Computed values

[DFT (PBEsol)] Ge5Si3C2 [R3m], +3% biaxial strain in the (0001) plane: lattice parameter along the a axis = 3.732 Å, c = 44.99 Å, theoretical density = 4.327 g/cc, average nearest-neighbor distance = 2.180 Å, shortest Si–X distance (X in the first shell) = 2.210 Å, longest Si bond length in the first coordination shell = 2.398 Å
[DFT (PBE)] zirconium tantalum niobium nitride (ZrTaNb2N4) [P2/m, #10], under an applied pressure of 2.5 GPa: lattice parameter along the a axis = 5.451 Å, lattice constant b = 3.154 Å, c = 5.436 Å, theoretical density = 9.692 g/cc, average nearest-neighbor distance = 2.209 Å
[DFT (PBE)] lanthanum yttriate [P21/m, #11]: lattice parameter along the a axis = 5.986 Å, lattice constant b = 3.787 Å, c = 6.690 Å, theoretical density = 6.040 g/cc, average nearest-neighbor distance = 2.295 Å, ∠(a, c) of the conventional cell = 90.88 °
[DFT (PBEsol)] ZrCo6Ge3Si3 [P-6m2, #187], +1% (0001) biaxial strain: lattice parameter along the a axis = 4.968 Å, c = 7.568 Å, theoretical density = 7.668 g/cc, average nearest-neighbor distance = 2.376 Å, shortest Co–X distance (X in the first shell) = 2.339 Å, longest Co bond length in the first coordination shell = 2.572 Å
[DFT (PBEsol)] lanthanum nickel titanium oxide (La2NiTi3O10) [I-4m2, #119], -1.5% (110) biaxial strain: lattice parameter along the a axis = 3.779 Å, c = 25.41 Å, theoretical density = 5.859 g/cc, average nearest-neighbor distance = 1.965 Å, shortest O–X distance (X in the first shell) = 1.813 Å, longest O bond length in the first coordination shell = 1.944 Å
[r2SCAN meta-GGA] ZrSiC2 [P3m1], +1.6% biaxial strain in the (0001) plane: lattice parameter along the a axis = 3.363 Å, c = 16.72 Å, theoretical density = 4.360 g/cc, average nearest-neighbor distance = 1.993 Å, shortest C–X distance (X in the first shell) = 1.878 Å, longest C bond length in the first coordination shell = 2.209 Å
[rev-vdW-DF2] Ge2SbScTe5 [P3m1, #156], uniaxial strain ∥ [1-100]: -1%: lattice parameter along the a axis = 4.185 Å, c = 17.11 Å, theoretical density = 6.040 g/cc, average nearest-neighbor distance = 2.919 Å, shortest Ge–X distance (X in the first shell) = 2.892 Å, longest Ge bond length in the first coordination shell = 3.095 Å
[DFT (PBE)] lead tin telluride (PbSnTe2) [R-3m, #166]: lattice parameter along the a axis = 4.587 Å, c = 22.50 Å, theoretical density = 7.059 g/cc, average nearest-neighbor distance = 3.228 Å